crystal & functional & energy referenced to the starting point [eV] \\
\hline
Si: silicon with 2 B added and 4 Si removed, in charge state −1, structure 8e7aa4 & PBEsol & -0.04 \\
GaN: the GaN(10−10) surface with 2 O and 1 H added, and 1 N removed, structure 05125d & PBEsol & -0.37 \\
HfO2: monoclinic HfO2 with 1 Ti added, and 1 Hf and 1 O removed, structure aee370 & PBEsol & -0.55 \\
MoSe2: monolayer MoSe2 with 1 F, 1 Mo and 1 O added, and 1 Se removed, structure b09660 & PBEsol & 0.68 \\
In2O3: In2O3 with 3 O and 1 H added, in charge state −1, structure b05f86 & PBEsol & -0.30 \\
Al2O3: α-Al2O3 with 1 O and 4 H added, in charge state +2, structure c4b865 & PBEsol & -1.25 \\
Ge: germanium with 2 C and 1 P added, and 4 Ge removed, in charge state +1, structure 2e04db & PBEsol & -0.08 \\
SiC: 4H-SiC with 3 O added and 1 C removed, in charge state +2, structure 026ef9 & PBEsol & -2.40 \\
AlN: AlN with 3 H added, in charge state +1, structure 78eaf9 & PBEsol & 0.77 \\
SiO2: α-quartz with 2 H added, in charge state +2, structure 6896d6 & PBEsol & 0.05 \\
MoS2: monolayer MoS2 with 1 C added and 2 S removed, structure af882c & r²SCAN & -1.25 \\
InP: InP with 1 Si and 2 H added, and 2 In removed, structure fbfd90 & PBEsol & 1.69 \\
Cu: the Cu(111) surface with 1 O and 1 Si added, structure c40bd5 & PBEsol & -0.02 \\
TiN: the TiN(001) surface with 1 Al and 2 H added, structure ab9d4a & PBEsol & -1.07 \\
ZrO2: monoclinic ZrO2 with 3 O removed, in charge state +1, structure 33cf15 & PBEsol & -0.26 \\